According to r²SCAN+rVV10, the reaction Si-Si + HF → Si-F + H-Si of one molecule with one Si-Si bond in amorphous SiOₓ with x = 1.5 (modelled as Si44O66) (at one 2.33 Å bond picked as typical, with the attacked Si bonded to 1 O and 3 Si, and the leaving Si to 3 O and 1 Si at angles of 105°, 110° and 115° to the bond, with the molecule beside it, before it reacts) (remark: the glass is a bond-switching model) has a r(Si_attacked···Si_leaving) of 2.32 Å, a distance between the attacked Si and the F of the molecule of 2.50 Å, a distance between the F of the molecule and the transferred H of 0.99 Å and an internuclear distance r from the migrating H to the leaving-group Si of 2.34 Å.